intermetallic CoPt2Ni(100) (#139), 5.7 Å thin film by PBEsol+DMFT → largest paramagnetic-state d-shell local moment at long times 1.874 μ_B, maximum instantaneous local moment of a d shell 2.009 μ_B
KMnCO3F (#188), Au atom occupying a Mn lattice site (AuMn), 1 out of 6 by PBEsol+DMFT (remark: not the ground state) → largest paramagnetic-state d-shell local moment at long times 4.884 μ_B, maximum instantaneous local moment of a d shell 4.895 μ_B